DFT results

Task: estimate the DFT-r2SCAN result for P on the Si site neighboring Hf on the Si site in β-Si₃N₄ (charge state -1).
Answer: N Bader charge averaged over 2 atoms located 3.3 Å from the center of the defect -2.12 e, Bader effective charge of an individual N atom at a distance of 3.4 Å from the defect center -2.31 e, Si Bader charge averaged over 2 atoms located 3.6 Å from the center of the defect 3.07 e, Bader effective charge of an individual N atom at a distance of 3.7 Å from the defect center -2.17 e, Bader effective charge of an individual N atom at a distance of 4.0 Å from the defect center -2.32 e and N Bader charge averaged over 2 atoms located 4.3 Å from the center of the defect -2.32 e

Q: What does PBEsol on r2SCAN geometries give for Mg_Ti in a-Ti₄₇N₃₃O₂₀ (averaged over the different sites) (remark: not checked against measurements; a learned potential made the glass)?
A: The substitutional formation energy referenced to bulk Mg and bulk Ti is 1.73 eV.

Task: estimate the r2SCAN+rVV10//rev-vdW-DF2 result for HCOOH adsorbed on Rh(211) precovered with 1.7 (MeCp) per nm² (1.78 nm² cell) (remark: the same calculation in rev-vdW-DF2 missed its lab check on clean surfaces; the layer has a lower arrangement that the search missed; the slab's lower magnetic state isn't used).
Answer: adsorption energy E_ads (negative = bound) -1.20 eV

Task: estimate the rev-vdW-DF2 result for a 3-atom Ta cluster on α-cristobalite SiO2(101) with 2.4 OSiMe3 and 2.4 OH per nm² (unreacted with the surface) (remark: the same calculation in r2SCAN+rVV10 missed its lab check; may include a change of the surface itself; an atom lies within the surface; rests on an intact structure that is metastable against reacting with the surface; the flat form may be barely stable, or a saddle; the flat form isn't level).
Answer: energy of the heaped or upright form relative to the flat-lying form -0.27 eV